Computed values

1. Co$_{5}$Ga$_{6}$ (Immm): PBEsol density of states within about 0.4 eV of the Fermi energy 0.536 states/eV per atom
2. Ca$_{2}$Pd$_{2}$In$_{3}$ (C2/m): MGGAC density of states within about 0.2 eV of the Fermi energy 0.424 states/eV per atom
3. TiNi2Te3 (P21/m): MVS density of states within about 0.4 eV of the Fermi energy 0.797 states/eV per atom
4. HfTa$_{2}$MoC$_{3}$ (R3m): SevenNet-l3i5 (machine-learned potential) formation energy -0.52 eV per atom
5. antimony oxysulfide (Cmc2$_{1}$): WC (remark: doubtful: it relaxed to a cell whose proportions differ from the given one's by over 8%) calculated lowest direct band-gap energy E$_{dir}$ 1.049 eV
6. LiNbO3-type lithium tantalate, boron-on-lithium substitution, 1 out of 8: HSE06 (remark: doubtful: it includes the strain energy of another functional's geometry) substitutional energy 4.92 eV
7. magnesium tetraboride (Pnma), tantalum-on-magnesium substitution, 1 out of 8: OFR2 (remark: doubtful: it includes the strain energy of another functional's geometry) substitutional energy 2.67 eV
8. Au$_{3}$Ag$_{5}$ (I$\bar{4}$m2): r2SCAN formation energy -0.07 eV per atom